NaLaHf2O6 (space group P4/mmm, #123) by GGA-PBE (remark: doubtful: it includes the strain energy of another functional's geometry) -> ΔEf -3.27 eV per atom
Co10Pt5Ni (space group Pm, #6) by r2SCAN+rVV10 (remark: doubtful: it includes the strain energy of another functional's geometry) -> ΔEf -0.10 eV per atom
NbHfSe2Te2 (space group P2/m, #10) by GGA-PBE (remark: doubtful: it includes the strain energy of another functional's geometry) -> ΔEf -0.80 eV per atom
W3Mo3PtAg (space group Pmmm) by r²SCAN -> ΔEf 0.25 eV per atom
MoAl5 (space group P6322, #182) by WC -> ΔEf -0.24 eV per atom
CuIn2 (space group P-3m1) by GGA-PBEsol -> ΔEf 0.10 eV per atom
ScAlN2 (space group P2/m, #10) by PET-OMAD-S (machine-learned potential) -> ΔEf -1.65 eV per atom
Th2FeN3 (space group Immm, #71) by r²SCAN -> ΔEf -1.39 eV per atom
HgZnSeTe (space group P3m1) by DFT-LDA -> ΔEf -0.29 eV per atom
Cs3KV2F12 (space group P-4m2) by PBE+U -> ΔEf -3.18 eV per atom
BiPO4 (space group Cmmm, #65) by GGA-PBEsol -> ΔEf -1.37 eV per atom [experiment: BiPO4 (monoclinic, P21/c): formation enthalpy = -1173 kJ/mol]
In2PSb (space group P3m1, #156) by PBE+D3(BJ) -> ΔEf -0.07 eV per atom
TiTa2NbCo8 (space group P3m1, #156) by GGA-PBEsol -> ΔEf -0.26 eV per atom
Sn5C3Ge2 (space group R3m, #160) by GGA-PBEsol -> ΔEf 0.64 eV per atom
CuGaSe2 (space group P3m1) by SevenNet-l3i5 (machine-learned potential) -> ΔEf -0.42 eV per atom [experiment: CuGaSe2 (I-42d): formation enthalpy = -316.6 kJ/mol]
PdCo3Ge4 (space group Pm) by PET-OMat-S (machine-learned potential) -> ΔEf -0.26 eV per atom
Ta3CoPt2Al3 (space group P-62c, #190) by GGA-PBE -> ΔEf -0.56 eV per atom
BaSr7Zn4S12 (space group Pm) by PET-OMat-S (machine-learned potential) -> ΔEf -1.67 eV per atom
Al2InN3 (space group P-3m1, #164) by PET-OMat-S (machine-learned potential) -> ΔEf -0.63 eV per atom
HfZrS4 (space group P3m1, #156) by r2SCAN+D3(BJ) -> ΔEf -1.88 eV per atom
La2Mn3AuSi4 (space group P-4m2) by PET-OMat-S (machine-learned potential) -> ΔEf -0.57 eV per atom
In3GaP4 (space group Cm, #8) by r²SCAN -> ΔEf -0.38 eV per atom
CdNbSb2 (space group P3m1, #156) by SCAN (remark: doubtful: it includes the strain energy of another functional's geometry) -> ΔEf 0.29 eV per atom
NaLa4NiO8 (space group Cmmm, #65) by PBE+U -> ΔEf -3.07 eV per atom
Li2SeO4 (space group Cmcm) by MACE-MPA-0 (machine-learned potential) -> ΔEf -1.54 eV per atom [experiment: Li2SeO4 (R-3): formation enthalpy = -1127.7 kJ/mol (single crystal, 298.15 K, solution calorimetry)]
ZrHf2SiO8 (space group Pm, #6) by SevenNet-0+D3(BJ) (machine-learned potential) -> ΔEf -3.25 eV per atom
HfV2TiSi8 (space group Cm, #8) by r²SCAN -> ΔEf -0.38 eV per atom
In5Sb4As (space group R3m, #160) by DFT-LDA -> ΔEf -0.09 eV per atom
Ag6MnV2F18 (space group P-1) by PBE+U -> ΔEf -2.18 eV per atom
BaSrZrHfO6 (space group F-43m, #216) by GGA-PBEsol -> ΔEf -3.37 eV per atom
TaRhIrCo (space group Pmmm, #47) by vdW-DF (remark: doubtful: it includes the strain energy of another functional's geometry) -> ΔEf -0.48 eV per atom
Hf2Zr2CN3 (space group P-6m2, #187) by GGA-PBEsol -> ΔEf -1.33 eV per atom